Computed values

compound & space group & system & method & remark & result \\
\hline
monoclinic SnZr$_4$Se$_{10}$ & No. 12 & sheet, 1 layer & HSE12s & - & IP 6.36 eV \\
orthorhombic CaGe$_2$O$_5$ & - & Se-on-Ge substitution (Se$_{\mathrm{Ge}}$) (6-fold site), 1 in 8 & DFT-HSE06 & - & lattice parameter a 7.484 Å; b 8.314 Å; unit cell dimension c 5.753 Å; average of the 6 shortest interatomic distances from the doping site 2.039 Å; ΔV/V (per-atom volumes) 3.029 % \\
Pd4Au2Ag & P1 & neutral Pd vacancy (site 8 of 8), 28-atom cell, from the pure elements & DFT-HSE06 & doubtful: it includes the strain energy of another functional's geometry & ΔE$_f$ 1.25 eV \\
hexagonal In$_2$PAs & No. 187 & - & PET-MAD-S 1.6 (machine-learned potential) & - & bulk modulus K 71 GPa \\
orthorhombic PtRuNb$_{14}$ & No. 65 & neutral Pt-on-Nb antisite (Pt$_{\mathrm{Nb}}$) (site 2 of 6), 32-atom cell & DFT-PBEsol & - & DOS within ~0.4 eV of E$_F$ 0.817 states/eV per atom \\
trigonal SiSn & No. 156 & P-on-Sn substitution (P$_{\mathrm{Sn}}$) (site 1 of 4), 1 in 16 & DD-r2SCANH & doubtful & total spin moment m$_s$ of the cell 0.500 μ_B; max. atomic spin moment m$_s$ 0.022 μ_B \\
orthorhombic WUB$_4$ & No. 65 & - & DFT (LDA) & doubtful & max. atomic spin moment m$_s$ 0.000 μ_B \\
HfVO4 & - & (001) film, about 10 Å thick ({110} on the underlying tetragonal axes), with Se for the outermost O & DFT (LDA) & - & max. atomic spin moment m$_s$ 1.628 μ_B \\
double perovskite La$_2$MgGeO$_6$ & - & Ta-on-Mg substitution (Ta$_{\mathrm{Mg}}$), 1 in 4 & r2SCAN+D3(BJ)-ATM & - & total spin moment m$_s$ of the cell 3 μ_B; max. atomic spin moment m$_s$ 1.126 μ_B \\
Zr2Co3Si4 & Cmce & - & DFT-r2SCAN & - & lattice parameter a 5.177 Å; b 13.66 Å; unit cell dimension c 6.762 Å; crystallographic density D$_x$ 6.548 g/cm^3; mean NN distance 2.406 Å; shortest interatomic contact 2.294 Å \\
orthorhombic Ag$_2$RaSiSe$_4$ & No. 23 & - & DFT-r2SCAN & - & atomic volume 27.5 Å³ per atom \\
orthorhombic PbNa$_2$I$_4$ & No. 65 & - & DFT-HSE06 & - & calculated widest gap in the density of states around E$_F$ 3.600 eV; calculated energy of the lowest unoccupied state relative to the highest occupied state 3.600 eV \\